1. substitutional gold on an nickel site in a-Ni55W45, arithmetic mean over sites: PBEsol on r2SCAN geometries (remark: not checked against measurements; a learned potential made the glass) E_sub (vs. bulk Au and bulk Ni) 1.11 eV
2. H/Si0.5Ge0.5(100)-(2×1) with two H per dimer, one on each atom, F atom (bonded to Si of the surface) of reacted SF4 (split into F3S (on Ge) and F (on Si)), adsorbed at an areal density of 0.82/nm²: HSE06 ΔSCF on r2SCAN+rVV10 geometries (remark: not checked against measurements; one random arrangement of the alloy; other products may be lower) F 1s chemical shift referenced to gas-phase SF4, mean of 4 F bonded to S -3.78 eV
3. rhombohedral bismuth(III) selenide in R-3m, substitutional B impurity at the Se site (B_Se), site 3a, first coordination shell 6 × Bi, average site–Bi distance 3.07 Å: HSE (remark: spin-orbit coupling matters here, and is left out; an unsure finite-size correction; this method missed its lab check) (5+/3+) defect level above the top of the valence band 0.55 eV, (5+/3+) defect level below the bottom of the conduction band 0.29 eV
4. bare Ag(111), ordered monolayer of the phosphonic acid C11H23O3P (R-PO(OH)2 → RPO3H* + ½ H2, R = undec-10-enyl), 3.97 molecules per nm², 2 per cell: r2SCAN+rVV10 on rev-vdW-DF2 geometries (remark: not checked against measurements) ΔE_rxn per molecule (vs uncoated surface + gas, negative if favourable) -2.22 eV, substrate workfunction (WF) before SAM deposition 4.55 eV